Simulation summary

According to PBEsol, an ultrathin sheet of WSSe (remark: doubtful) has an EA of 4.00 eV.